DFT results

According to rVV10, Nb3Mo9S6As2Se16 (P321) (middle pair) has a density of states within about 0.4 eV of the Fermi energy of 0.417 states/eV per atom and a pair interaction energy (negative = attractive) of 0.043 eV.

According to GGA-PBEsol, the (110) surface of LiAlTe2 (I-42d) (15.7 Å film) has an ionisation energy of 5.72 eV.

At the HSE level, the (110) surface plane of Sc2RhZn (Fm-3m) (11.5 Å film) (remark: doubtful) shows a density of states within about 0.2 eV of the Fermi energy of 0.530 states/eV per atom.

According to r²SCAN, Be2SnSiSb4 (I-4) has a B0 of 57 GPa.

According to r²SCAN, a free-standing 2D crystal of Zr2VSe6 has a work function φ of 5.75 eV.

According to r2SCAN+D3(BJ), the neutral calcium vacancy in Ca2VO3 (Immm) (36-atom cell, from the pure elements) has a formation enthalpy of 3.47 eV.

At the DFT-LDA level, the (001) surface plane of ScIrAl2 (Cmcm) (14.0 Å film) (remark: doubtful: it includes the strain energy of another functional's geometry) shows a surface energy per unit area of 1.82 J m⁻².

According to HSE12s, the (100) surface plane of CaCo2B2N (I4/mmm) (6.9 Å film) (remark: doubtful: this k-mesh is coarse for a metal) has a work function φ of 3.78 eV.

At the GGA-PBEsol level, aluminum-site tin in MnAl2Si (P63/mmc) (1 in 16) shows a density of states within about 0.4 eV of the Fermi energy of 0.423 states/eV per atom.

According to TASK, cobalt-site iridium (site 1 of 3) in Co3Cu2Al2 (R3m) (16.7% Ir) has a density of states within about 0.4 eV of the Fermi energy of 0.655 states/eV per atom, a spin polarization near the Fermi level of -54.09 %, a total magnetic moment per cell of 9.495 μ_B and a max. atomic spin moment ms of 2.099 μ_B.

At the DFT-LDA level, germanium-site zinc in Ni5GeSi (P4/mmm) (1 in 4) (remark: doubtful: it includes the strain energy of another functional's geometry) shows a substitution energy E_sub of 0.73 eV.

At the BEEF-vdW level, a neutral Al-on-Ti antisite (site 1 of 2) in Al4Ti3C6 (R-3m) (52-atom cell, from the pure elements) (remark: doubtful: it includes the strain energy of another functional's geometry) shows a formation enthalpy of 3.10 eV.

According to BEEF-vdW, Ba3LaO4 (C2/m) (remark: doubtful: it includes the strain energy of another functional's geometry) has an E_f of -2.74 eV/atom.

According to r2SCAN+D3(BJ)-ATM, the (110) surface plane of Zr4AgZn (P4/mmm) (6.9 Å film) has a work function φ of 4.02 eV.

At the vdW-DF-cx level, a slab model of the (11-20) surface of Ba2AuCu (about 9 Å thick, with Hg for the outermost Au) (remark: doubtful) shows a work function φ of 1.45 eV.

According to GGA-PBEsol, the (100) surface plane of Mg3SnSe4 (I-42m) (12.3 Å film) has a surface energy per unit area of 0.73 J m⁻².

According to r2SCAN+D3(BJ), the neutral oxygen vacancy in RbVOBr4 (C2) (28-atom cell) (remark: doubtful: differences from other cells or methods may come from unequal k-meshes, smearings or other settings) has a max. atomic spin moment ms of 0.914 μ_B.

According to HSE, the (100) surface plane of HfZrCN (I-4m2) (6.9 Å film) has a calculated energy gap of 0.00 eV.

At the PBE0 level, La2Se2HF (P-6m2) shows a calculated widest DOS gap near the Fermi level EF of 3.320 eV and a calculated energy gap between occupied and unoccupied states of 3.320 eV.

At the N12-SX level, the (100) surface of GaAl2PSb2 (Imm2) (8.4 Å film) shows an ionisation energy of 5.31 eV.

According to r2SCAN+rVV10, MnNi5P (P4/mmm) has a density of states within about 0.4 eV of the Fermi energy of 0.617 states/eV per atom, a spin polarization near the Fermi level of 7.53 % and a max. atomic spin moment ms of 3.752 μ_B.

According to r2SCAN+rVV10, Fe substituting for V in V2GaC (P63/mmc) (1 in 16) has a substitution energy E_sub of 1.68 eV.

According to optB88-vdW, a (0001) film of Sc6Sn2O (about 10 Å thick (on the ordered crystal's own axes), with Al for the outermost Sc) has a density of states within about 0.2 eV of the Fermi energy of 0.764 states/eV per atom.

According to r²SCAN, the (100) surface plane of RbMoPO5Cl (P4/nmm) (12.9 Å film) has an average nearest-neighbour interatomic distance of 1.822 Å, a film thickness (nucleus to nucleus) of 12.02 Å and a shortest interatomic distance of 1.476 Å.

At the r²SCAN level, the (11-20) surface plane of CsFeGaF6 (P312) (5.4 Å film) shows a surface energy per unit area of 0.35 J m⁻².

At the DFT-LDA level, the (100) surface plane of SrAgTeF (P4/nmm) (6.4 Å film) shows an E_vac − E_CBM of 2.64 eV.

At the GGA-PBEsol level, Sc2Zr2Se5S (Pm) shows a vL (polycrystal) of 4.317 km/s, a S-wave velocity of the polycrystalline material of 2.665 km/s and an elastic Debye temperature θD of 308.5 K.

According to GGA-PBEsol, KCeSe4 (P4/nbm) has an a-axis lattice constant of 6.255 Å, a unit cell dimension c of 8.293 Å, a density of 5.068 g/cm³, an average nearest-neighbour interatomic distance of 2.701 Å and a shortest interatomic distance of 2.453 Å.

At the r²SCAN level, MgZn5SSe5 (Cm) shows an a-axis lattice constant of 17.45 Å, a unit cell dimension b of 4.001 Å and a unit cell dimension c of 8.024 Å.

At the PET-OMAD-S (machine-learned potential) level, Ba3SnN (P63/mmc) shows a lowest optical phonon frequency at Γ (imaginary shown as negative) of 28.91 cm-1.

At the optPBE-vdW level, the (110) surface plane of rock-salt CeN (8.8 Å film) shows a work function φ of 2.62 eV.

At the r2SCAN+D3(BJ) level, a free-standing 2D crystal of NbSn2S6 (R-3) (2 layers) shows an average nearest-neighbour interatomic distance of 2.466 Å, a thickness t measured between outermost atomic centres of 8.695 Å and a mean interlayer distance of 5.846 Å.